First-principles data

Q: What does r²SCAN+rVV10 give for one Pt adatom on unpassivated Ge(100) with buckled Ge–Ge dimers in a p(2×2) arrangement (remark: a lower site may have been missed)?
A: The distance to the nearest Ge atom (at the easiest hop's saddle) is 2.36 Å, the height above the clean surface's outermost atom (at the easiest hop's saddle) is 0.44 Å, the Bader charge (at the easiest hop's saddle) is -0.63 e and the magnitude of its Hirshfeld spin moment (at the easiest hop's saddle) is 0.00 μB.